Computed values

- Na2PdCl6 in P2_1/c: r2SCAN+rVV10 average volume per atom 22.2 Å³/atom
- Rb3Bi2Br9 in R3: r2SCAN+rVV10 average volume per atom 39.2 Å³/atom
- Hf2O3Cl2 in C2/m: HSE average volume per atom 23.0 Å³/atom
- Rb2Tl2In in P1: r2SCAN+rVV10 average volume per atom 37.9 Å³/atom